DFT results

crystal; space group; system; method; remark; result
low-density a-InGaZnO₄ (ρ = 5.24 g/cm³); -; "In atom (neighbours O at 2.03, 2.03, 2.13, 2.14 and 2.63 Å; nearest metal In at 3.36 Å; 5.6 Å from the defect) at an O vacancy holding one H (charge 0; as H on metal; the missing O was bonded to 2 Ga and 1 Zn; nearest metals Ga at 1.8 Å, Ga at 1.8 Å, In at 3.0 Å, Zn at 3.1 Å and Zn at 4.0 Å)"; DFT-r2SCAN; "not checked against measurements; a learned potential made the glass; this method's Ga and In couplings were 30 to 70% too small in two measured radicals; the isotropic part lacks core polarization; this form is never the stable one in HSE06"; "¹¹⁵In Fermi contact hyperfine coupling 38.3 MHz; smallest-magnitude principal value of the ¹¹⁵In hyperfine tensor 37.0 MHz; intermediate-magnitude principal value of the ¹¹⁵In hyperfine tensor 37.9 MHz; principal ¹¹⁵In hyperfine coupling constant of greatest magnitude 40.0 MHz"
a shorted capacitor of polar (Pca21) ZrO2 (001) between Ti-ended TiN(111) electrodes; -; 8 cation planes thick, rock-salt TiN strained to fit the film, abrupt single-domain model, polarization counted from cubic fluorite, with 1/2 O removed and 1/2 F added for each outermost cation at its top interface; r2SCAN+rVV10; "not checked against measurements; a band edge is near the Fermi level in r2SCAN+rVV10, so carriers may spill into the film; electrons in the film probably pin an interface's barrier"; up-minus-down polarization difference in n-type SBH, averaged over both electrodes 0.27 eV
magnesium-containing [11̄0] symmetric tilt boundary Σ11(113) in bcc molybdenum; -; substituted for Mo, areal solute concentration 1.01 atoms/nm²; r2SCAN + Landauer transport; "this method missed its lab check on pure metals' clean boundaries; may not be converged; the boundary changed form in its last relaxation"; "ΔγGB (specific resistance change from the clean GB) 0.030 fΩ m²; RA product 0.888 fΩ m²; average electron reflection coefficient 52.0 %; specific Landauer conductance (per unit area) 0.5854 ×10¹⁵ S/m²"
reconstructed clean C54-TiSi₂(001) after adsorption of 7.7 S per nm²; -; removal of one surface atom as SiS(g), cell area 1.57 nm²; rev-vdW-DF2//r2SCAN+rVV10; "not checked against measurements; a rebuilt layer, which a real surface needn't reach; an upper bound"; lowest removal energy found among the sites, with any ligands supplied by the surface 3.02 eV
Zr(NMe2)4 adsorbed on Si0.5Ge0.5(100)-(2×1), with one Cl on each dimer atom; -; adsorbed as the whole molecule, 0.82 per square nanometre; r2SCAN+rVV10; "the gap nearly closes, so it's sensitive to the cell and method; one random arrangement of the alloy; at best metastable, as a reacted form is lower in r2SCAN+rVV10"; "nearest nonbonded approach of adsorbate Zr to surface Cl 4.08 angstrom; largest-magnitude change in Zr-N bond length on adsorption (signed) 0.015 angstrom"
180°-rotated stack of monolayer CdCl₂ on monolayer GaSe sliding from AbbA BaC registry to AbbA CbA registry; -; stacking listed bottom to top, anions in uppercase, layers strained to a common in-plane lattice constant; optB86b-vdW; "not checked against measurements; sensitive to the choice of valence shells"; "interlayer binding energy (in AbbA CbA stacking) 16.89 meV/Å²; sliding energy barrier out of the AbbA CbA stacking 14.02 meV per unit cell; sliding barrier per area (out of AbbA CbA stacking) 1.129 meV/Å²; energy barrier for sliding out of AbbA BaC stacking 12.70 meV per unit cell; peak interlayer shear stress (out of AbbA CbA stacking) 259 MPa"
a 6-atom Sn cluster on Ru(0001), with a full layer of H in fcc hollows; -; lowest form found, unreacted with the surface; DFT-PBEsol; "the same calculation in r2SCAN+rVV10 missed its lab check; a larger cell may hold a lower, longer shape; rests on an intact structure that is metastable against reacting with the surface"; "fragmentation energy into adsorbed clusters of 4 and 2 atoms -1.13 eV; fragmentation energy into adsorbed clusters of 3 and 3 atoms -1.05 eV"
wurtzite CdSe (P63mc) with Al on 6.25% of the Cd sites (1.1×10²¹ cm⁻³); -; periodic array of neutral dopants, at the undoped r2SCAN+rVV10 lattice, no spin-orbit coupling; DFT-r2SCAN; the same calculation in HSE06 missed its lab check; "optical effective mass along the c axis (undoped host, rigid bands, same electron concentration) 0.449 m0; in-plane (⊥ c) electron optical mass for the rigid-band host at equal carrier concentration 0.481 m0"
5-atom titanium nucleus on the clean RuAl(110) surface; -; lowest-lying isomer found, unreacted with the support; DFT-PBEsol; the same calculation in r2SCAN+rVV10 missed its lab check; "cluster binding energy per atom vs. separated adatoms on the surface (positive = bound) -0.32 eV; E_detach (one atom to an isolated adatom) -0.21 eV; formation energy per atom with respect to bulk metal -0.44 eV; per-atom atomisation energy of the adsorbed cluster into gas-phase atoms, leaving the clean slab 6.26 eV; fragmentation energy into adsorbed clusters of 3 and 2 atoms -0.65 eV"
interstitial H near the interface of orthorhombic Hf0.5Zr0.5O2(100) on amorphous Al2O3; -; 0.1 Å into the amorphous Al2O3 from interface 1, bonded to 1 O at charge +1, bonded to 2 Al at charge -1; DFT-HSE06; "one site in one model; the H stays a proton, with its electrons on the stack's own atoms; this method missed its lab check"; isotropic 91Zr hyperfine splitting constant of the atom bearing the most spin density, in the 0 charge state 28.5 MHz
AlP:Te (F-43m, [Te] = 1.5×10²¹ cm⁻³, 6.25% of the P sublattice); -; neutral dopants in a periodic supercell, undoped r2SCAN lattice parameters, without SOC; DFT-r2SCAN; the same calculation in HSE06 missed its lab check; "εF − εv 2.380 eV; electron optical mass 0.441 m0; unscreened Drude plasma energy 2.18 eV"
an extra Ta atom in fluorosilicate glass (SiOF) with 7% F; -; charge +1, mean over cells; DFT-r2SCAN; "the glass is a bond-switching model; a saddle is unconfirmed; an electronic state is unsure"; "Bader net charge qB of Ta at the top of the migration barrier 2.15 e; total magnetization at the diffusion saddle point 0.7 μB; NN distance of Ta (migration transition state, TS) 1.86 angstrom; strain energy of the glass at the transition state of migration 13.34 eV"
β2 phase of the otherwise clean InAs(001)-(2×4) surface; -; reaction Cl* + H* → HCl(g) (recombinative desorption) at a threefold atom at the trench's edge and the dimer atom that it bears (In-Cl and As-H), surface supercell of 2.96 nm²; HSE06-D3(BJ)//r2SCAN+rVV10; not checked against measurements; "reaction energy ΔEr to the isolated products 1.34 eV; reaction energy to the adsorbed products, before desorption 0.99 eV; ΔE_des of the gaseous product 0.35 eV"
Cu(hfac)(cod) adsorbed on Al-terminated θ-CuAl2(001) precovered with 1.6 hfac per nm²; -; 1.83 nm² cell, cod: 1,5-cyclooctadiene, hfac: hexafluoroacetylacetonate; rev-vdW-DF2; "this method missed its lab check on clean surfaces; the surface itself rearranges; the layer rearranges into a higher form than its reference, and a lower one may exist; an adsorbed state may be short-lived; it may split as it lands"; Ead (negative = bound) -2.53 eV
gas-phase oxygen transfer NbHCp2 + N2O → NbH(O)Cp2 + N2; -; -; PW6B95-D3(BJ)//ωB97X-D3(BJ); "the same calculation in ωB97M-V missed its lab check on activation energies; a far lower saddle may exist"; ΔH‡ (298 K, triplet path, vs. separated reactants) -32.4 kJ/mol
zinc-blende ZnS(110), with one H2S for each top Zn, a third of them split into SH and H; -; band of the S-H stretch of weakly hydrogen-bonded SH bonded to Si and Zn (one mode per cell) at the reacting site after the step S-H* + SiMe3(NMe2) → S-SiMe3* + HNMe2, 1.2 nm² cell; rev-vdW-DF2; "not checked against measurements; the product may have lower forms"; surface-normal component of the infrared intensity per cell 6.6 km/mol
hydroxylated (001) face of anatase-phase TiO₂ bearing 4.7 terminal OH groups per square nanometer; -; "Ti atom (in I2Ti; bonded to 2 I, and to 2 O of the surface) of the adsorbed product of the step O-H* + O-TiI3* → (O)2TiI2* + HI (earlier: TiI4 binds at O-H and loses I as HI), surface coverage 0.78 nm⁻²"; PBEsol ΔSCF on r2SCAN+rVV10 geometries; "not checked against measurements; the real surface's full reconstruction is left out; the product may have lower forms; less sure for a transition metal in a compound"; core-level Ti 2p3/2 binding-energy shift (relative to Ti bonded to 4 I in gaseous titanium tetraiodide) -0.65 eV
P_Si with additional H near the SiO₂/Si(001) interface of model 3; -; d_int = 7.7 Å (in Si, from interface #1); DFT-HSE06; "one site in one model; a metastable level; the passivant doesn't stay bonded at the defect; its depth differs with its charge; this method missed its lab check"; ε(+2/+1) − E_VBM, Si 0.41 eV
surface dissociation step SiCl₃F* + * → SiCl₂F* + Cl* on Si/Ti-terminated Ti₅Si₃(0001); -; -; optB88-vdW//rev-vdW-DF2; "not checked against measurements; the program warned about an electronic state"; reaction energy relative to isolated adsorbed species, without coadsorbate interactions -1.97 eV
wurtzite Zn0.67Mg0.33O with Ca on 16.7% of the cation sites; -; stress-free, one quasi-random Zn24Mg16Ca8O48 cell; r2SCAN+rVV10; -; "effective coordination of Zn atoms 4.0; average bond length of Zn 1.980 angstrom; effective coordination of Mg atoms 4.0; average bond length of Mg 1.976 angstrom; effective coordination of Ca atoms 4.1; average bond length of Ca 2.205 angstrom"
monoclinic ZrO2; P21/c; Si on Zr's site next to Si on Zr's site, charge -1, spin 1/2, about C1 symmetry, nucleus: Zr with 7 O at 2.08 to 2.46 Å, with the most spin; DD-PBE0 on HSE06 geometries; "not checked against measurements; this charge is never the stable one"; quadrupolar coupling constant of ⁹¹Zr -31.8 MHz
the gas-phase silylation Co(acac)2 + SiHCl3 → Co(SiCl3)(acac) + Hacac; -; Hacac: acetylacetone (enol), acac: acetylacetonate; PBE0-D3(BJ)//ωB97X-D3(BJ); not checked against measurements; enthalpy change from reactants to products at 298 K 137.4 kJ/mol
interstitial O near the interface of amorphous La2O3 on amorphous SiO2; -; 3.3 Å into the amorphous La2O3 from interface 1, bonded to 3 La + 1 O at charge 0, bonded to 4 La at charge -2, Fermi level at the VBM of amorphous La2O3, against O2 molecules; HISS; "one site in one model; the defect moves or rebonds away from this site; not converged with the cell's size; not checked against measurements"; formation energy (q = -2) 3.95 eV
Sr/1H-NbS₂ monolayer with one upper-face S monovacancy (one Sr atom, no substrate); -; -; RPBE on rev-vdW-DF2 geometries; the same calculation in r2SCAN+rVV10 missed its lab check; "energy at the penetration transition state, referenced to the free atom 1.03 eV; ΔETS for passing through the sheet (ref. adatom on pristine sheet) 5.51 eV"